{"compound": "Sn substituting for Al, Ga or In at the In0.5Al0.5As/In0.5Ga0.5As(001) interface", "system": "1.44×10¹⁴ atoms/cm²", "method": "DFT-HSE06", "segregation energy (from the interior of In0.5Ga0.5As) [eV]": 0.04, "segregation energy (from the interior of In0.5Al0.5As) [eV]": -0.07, "partition energy (inside In0.5Al0.5As less inside In0.5Ga0.5As) [eV]": 0.12}
{"compound": "substitutional Bi impurity (Ge or Si site) at the SiO2/Si0.75Ge0.25(001) interface", "system": "0.83×10¹⁴ atoms/cm²", "method": "DFT-r2SCAN", "remark": "the reference site may not be converged; an idealized interface; this method failed its lab check", "segregation energy (from the interior of Si0.75Ge0.25) [eV]": 0.03}
{"compound": "Li interstitial at the interface between Si0.5Ge0.5 and the Si(111) substrate", "system": "1.95×10¹⁴ atoms/cm²", "method": "DFT-r2SCAN", "remark": "the alloy is an ordered stand-in", "segregation energy (from the interior of Si) [eV]": -0.03, "segregation energy (from the interior of Si0.5Ge0.5) [eV]": 0.01, "partition energy (inside Si0.5Ge0.5 less inside Si) [eV]": -0.03}
{"compound": "Tl incorporated on Ge or Si sites at the boundary between the Si0.5Ge0.5 layer and the underlying Si(001)", "system": "0.84×10¹⁴ atoms/cm²", "method": "DFT-r2SCAN", "remark": "the alloy is an ordered stand-in", "segregation energy (from the interior of Si) [eV]": -0.20, "segregation energy (from the interior of Si0.5Ge0.5) [eV]": 0.07}
{"compound": "H interstitial at the NiGe(212)/Ge(001) interface", "system": "0.78×10¹⁴ atoms/cm²", "method": "DFT-r2SCAN", "remark": "the contact is strongly strained; an idealized interface; this method failed its lab check", "segregation energy (from the interior of Ge) [eV]": -1.42, "segregation energy (from the interior of NiGe) [eV]": -0.56}
{"compound": "Cd in place of Al or Ga at the interface of Al0.25Ga0.75As on GaAs(001)", "system": "1.56×10¹⁴ per cm²", "method": "DFT-HSE06", "segregation energy (from the interior of GaAs) [eV]": 0.01, "segregation energy (from the interior of Al0.25Ga0.75As) [eV]": -0.02, "partition energy (inside Al0.25Ga0.75As less inside GaAs) [eV]": 0.03}
{"compound": "Sn in place of Si at the interface of GaP on Si(001)", "system": "1.69×10¹⁴ per cm²", "method": "DFT-HSE06", "segregation energy (from the interior of Si) [eV]": -0.08, "shift of the band offsets (GaP less Si) [eV]": 0.03}
{"compound": "substitutional Te impurity (As or P site) at the In0.5Ga0.5P/GaAs(001) interface", "system": "1.56×10¹⁴ atoms/cm²", "method": "DFT-HSE06", "segregation energy (from the interior of GaAs) [eV]": 0.01, "segregation energy (from the interior of In0.5Ga0.5P) [eV]": 0.00, "partition energy (inside In0.5Ga0.5P less inside GaAs) [eV]": 0.02}
{"compound": "Nb in place of Ti at the interface of C49-TiSi2(010) on Si0.5Ge0.5(001)", "system": "1.62×10¹⁴ per cm²", "method": "DFT-r2SCAN", "remark": "an idealized interface; this method failed its lab check", "segregation energy (from the interior of C49-TiSi2) [eV]": -0.32, "shift of the electron barrier (doped less clean) [eV]": 0.01}
{"compound": "interstitial hydrogen segregated at the NiSi2(110)/Si(110) interface", "system": "1.59×10¹⁴ atoms/cm²", "method": "DFT-HSE06", "remark": "another sort of site lies lower; an idealized interface; the same calculation in r2SCAN failed its lab check", "segregation energy (from the interior of Si) [eV]": -1.24, "segregation energy (from the interior of NiSi2) [eV]": -1.11, "partition energy (inside NiSi2 less inside Si) [eV]": -0.13, "shift of the electron barrier (doped less clean) [eV]": -0.04}
{"compound": "Si(001)/NiSi2(001) heterointerface with Sn atoms occupying Si sites", "system": "0.84×10¹⁴ atoms/cm²", "method": "DFT-r2SCAN", "remark": "an idealized interface; this method failed its lab check", "segregation energy (from the interior of Si) [eV]": -0.03, "segregation energy (from the interior of NiSi2) [eV]": -0.83, "shift of the electron barrier (doped less clean) [eV]": -0.02}
{"compound": "Sn incorporated on Ge or Si sites at the boundary between the Si0.5Ge0.5 layer and the underlying Si(001)", "system": "1.69×10¹⁴ atoms/cm²", "method": "DFT-HSE06", "remark": "the alloy is an ordered stand-in", "segregation energy (from the interior of Si) [eV]": -0.04, "segregation energy (from the interior of Si0.5Ge0.5) [eV]": -0.01, "partition energy (inside Si0.5Ge0.5 less inside Si) [eV]": -0.03, "shift of the band offsets (Si0.5Ge0.5 less Si) [eV]": 0.00}
{"compound": "Pt(001)/GaN(0001) interface with Zn on the Ga site", "system": "0.71×10¹⁴ atoms/cm²", "method": "DFT-r2SCAN", "remark": "the reference site may not be converged; an idealized interface; this method failed its lab check on Si and Ge", "segregation energy (from the interior of GaN) [eV]": -0.60}
{"compound": "substitutional Ge impurity (Al or Ga site) at the AlAs/GaAs(001) interface", "system": "1.56×10¹⁴ atoms/cm²", "method": "DFT-HSE06", "segregation energy (from the interior of GaAs) [eV]": -0.03, "segregation energy (from the interior of AlAs) [eV]": 0.00, "partition energy (inside AlAs less inside GaAs) [eV]": -0.03}
{"compound": "Al0.25Ga0.75As/GaAs(001) heterojunction with an interfacial Bi_As defect", "system": "1.56×10¹⁴ atoms/cm²", "method": "DFT-r2SCAN", "segregation energy (from the interior of GaAs) [eV]": 0.00, "segregation energy (from the interior of Al0.25Ga0.75As) [eV]": -0.10, "partition energy (inside Al0.25Ga0.75As less inside GaAs) [eV]": 0.10, "shift of the band offsets (Al0.25Ga0.75As less GaAs) [eV]": 0.00}
{"compound": "Ge in place of Ga at the interface of Pd(001) on GaN(0001)", "system": "1.42×10¹⁴ per cm²", "method": "DFT-HSE06", "remark": "the reference site may not be converged; a lone dopant may differ; an idealized interface; the same calculation in r2SCAN failed its lab check on Si and Ge", "segregation energy (from the interior of GaN) [eV]": -1.73}